{"compound": "4H-SiC", "system": "point defect Nb_C, 4H polytype, C k site, charge state +1, Nb relaxed off-site, free-carrier scattering neglected, defect concentration 1×10²⁰ cm⁻³, directionally averaged", "method": "r2SCAN + T-matrix and Boltzmann transport", "remark": "this method missed its lab check on dopants that give free carriers; the defect's scattering is probably a little low", "κL (300 K, boundary MFP 20 nm) [W/m-K]": 20.1, "κL (300 K, boundary MFP 100 nm) [W/m-K]": 35.6, "κL (300 K, boundary MFP 1000 nm) [W/m-K]": 56.1}